First-principles data

crystal & symmetry & method & result \\
\hline
Li$_{2}$SrNpCl$_{8}$ & P2/m & r2SCAN+U & average net Bader charge per Li atom 0.92 e; average net Bader charge per Sr atom 1.65 e; average net Bader charge per Np atom 2.37 e; average net Bader charge per Cl atom -0.73 e \\
Al2(SeO3)3 & P63/m & r2SCAN & average net Bader charge per Al atom 2.61 e; average net Bader charge per Se atom 2.16 e; average net Bader charge per O atom -1.30 e \\
IrAu$_{4}$Zn$_{5}$ & P4/mmm & r2SCAN & average net Bader charge per Ir atom -0.74 e; average net Bader charge per Au atom -0.59 e; average net Bader charge per Zn atom 0.62 e \\
maximum microcline (KAlSi$_{3}$O$_{8}$) & - & r2SCAN & average net Bader charge per K atom 0.90 e; average net Bader charge per Al atom 2.59 e; average net Bader charge per Si atom 3.35 e; average net Bader charge per O atom -1.69 e \\
Ce2PuHf3N6 & C2/m & r2SCAN & average net Bader charge per Ce atom 1.46 e; average net Bader charge per Pu atom 1.39 e; average net Bader charge per Hf atom 2.25 e; average net Bader charge per N atom -1.85 e \\
TlY$_{2}$CuSe$_{4}$ & Cmcm & r2SCAN+rVV10 & average net Bader charge per Tl atom 0.61 e; average net Bader charge per Y atom 1.95 e; average net Bader charge per Cu atom 0.33 e; average net Bader charge per Se atom -1.21 e \\
PrNiIn & P-62m & r2SCAN & average net Bader charge per Pr atom 1.33 e; average net Bader charge per Ni atom -0.98 e; average net Bader charge per In atom -0.36 e \\
Pb2Fe(CN)6 & P-3 & r2SCAN+rVV10 & average net Bader charge per Pb atom 1.47 e; average net Bader charge per Fe atom 1.05 e; average net Bader charge per C atom 0.87 e; average net Bader charge per N atom -1.53 e \\
Ba$_{2}$Mg$_{5}$Zn$_{4}$ & C2/m & r2SCAN & average net Bader charge per Ba atom 1.17 e; average net Bader charge per Mg atom 1.03 e; average net Bader charge per Zn atom -1.87 e \\
Ba₂UTe₄ & Pbam, No. 55 & r2SCAN+rVV10 & average net Bader charge per Ba atom 1.40 e; average net Bader charge per U atom 1.82 e; average net Bader charge per Te atom -1.16 e \\
Sc$_{3}$Mg$_{3}$Co & Fd-3m & r2SCAN & average net Bader charge per Sc atom 1.29 e; average net Bader charge per Mg atom -0.32 e; average net Bader charge per Co atom -2.93 e \\
Sr$_{3}$ZnAl$_{3}$ & C2/m & r2SCAN & average net Bader charge per Sr atom 1.27 e; average net Bader charge per Zn atom -1.37 e; average net Bader charge per Al atom -0.81 e \\
ScIrZn & Cmcm & r2SCAN & average net Bader charge per Sc atom 1.62 e; average net Bader charge per Ir atom -1.76 e; average net Bader charge per Zn atom 0.14 e \\
TaVP$_{4}$ & Cm & r2SCAN & average net Bader charge per Ta atom 1.54 e; average net Bader charge per V atom 1.25 e; average net Bader charge per P atom -0.70 e \\
TlBi$_{2}$NbO$_{6}$ & R3 & r2SCAN & average net Bader charge per Tl atom 0.77 e; average net Bader charge per Bi atom 1.91 e; average net Bader charge per Nb atom 2.86 e; average net Bader charge per O atom -1.24 e \\
trirutile Bi$_{2}$MgO$_{6}$ & - & r2SCAN & average net Bader charge per Bi atom 2.65 e; average net Bader charge per Mg atom 1.77 e; average net Bader charge per O atom -1.18 e \\
SrGaNbO$_{5}$ & C2/c & r2SCAN & average net Bader charge per Sr atom 1.66 e; average net Bader charge per Ga atom 1.94 e; average net Bader charge per Nb atom 2.92 e; average net Bader charge per O atom -1.31 e \\
Au2In2Sn & Cmcm & r2SCAN & average net Bader charge per Au atom -0.90 e; average net Bader charge per In atom 0.62 e; average net Bader charge per Sn atom 0.55 e \\
CsRbHI3 & Cmcm & r2SCAN+rVV10 & average net Bader charge per Cs atom 0.83 e; average net Bader charge per Rb atom 0.83 e; average net Bader charge per H atom 0.09 e; average net Bader charge per I atom -0.58 e \\
Fe$_{4}$Rh$_{5}$Pd$_{2}$ & C2/m & r2SCAN & average net Bader charge per Fe atom 0.69 e; average net Bader charge per Rh atom -0.40 e; average net Bader charge per Pd atom -0.38 e \\
PdAg$_{2}$Au$_{8}$ & C2/m & r2SCAN & average net Bader charge per Pd atom 0.08 e; average net Bader charge per Ag atom 0.27 e; average net Bader charge per Au atom -0.08 e \\
La4NiSn8 & Pmm2 & r2SCAN & average net Bader charge per La atom 1.41 e; average net Bader charge per Ni atom -0.61 e; average net Bader charge per Sn atom -0.63 e \\
CsUNb2O8 & P-3m1 & r2SCAN+U & average net Bader charge per Cs atom 0.91 e; average net Bader charge per U atom 2.97 e; average net Bader charge per Nb atom 2.70 e; average net Bader charge per O atom -1.16 e \\
ZrCoCu & Cmcm & r2SCAN & average net Bader charge per Zr atom 1.47 e; average net Bader charge per Co atom -1.02 e; average net Bader charge per Cu atom -0.45 e \\